Computed values

r²SCAN ΔSCF on r²SCAN+rVV10 geometries predicts that a surface Hf atom (bonded to 6 O, and to O of the adsorbate; 3.3 Å below the adsorbate-free surface's top heavy atom) beside intact adsorbed tBuOH on amorphous HfO₂ with a surface OH density of 6.7 nm⁻² (adsorbate coverage of 0.84 per nm²) (remark: its lab check passed, but had no case like this; one small patch, and a learned potential made the glass; its calibration, in a metal, may not carry over; less sure for a transition metal in a compound) has a Hf 4f7/2 core-level binding energy (CLBE, from the surface's pre-adsorption vacuum level, aligned to one measured peak) of 20.82 eV.